DFT results

r²SCAN run on Sr2Cu2CoO2Se2 [I4/mmm] finished: electrons per atom (filled shells, Cu 3d) = 9.8, band centre from the valence band top (filled shells, Cu 3d) = -2.10 eV, electrons per atom (filled shells, Co 3d) = 7.3, band centre from the valence band top (filled shells, Co 3d) = -2.31 eV, electrons per atom (filled shells, O 2p) = 5.3, band centre from the valence band top (filled shells, O 2p) = -3.54 eV
r²SCAN run on BiGaCr2S6 (bismuth gallium chromium sulfide) [P2_1/m, #11] finished: bulk over shear modulus = 1.60, longitudinal sound speed = 4.50 km/s, transverse sound speed = 2.63 km/s, mean sound speed = 2.91 km/s, Debye temperature = 316 K, minimum lattice thermal conductivity = 0.72 W/(m K)